DFT results

According to PBEsol on HSE06 geometries, the N_As–S_As complex in zincblende GaAs (charge 0, spin 1/2, about Cs symmetry, nucleus: As with 4 Ga at 2.44 to 2.55 Å, 2.55 Å from the atom with the most spin, mean of 2 alike) (remark: this charge is never the stable one; probably depends on the cell's size; the isotropic part lacks core polarization; in a test radical the isotropic part was over 25% off the all-electron value) has a ⁷⁵As isotropic hfcc of 111 MHz and a ⁷⁵As anisotropic HFCC (A∥ − A_iso)/2 of 10.8 MHz.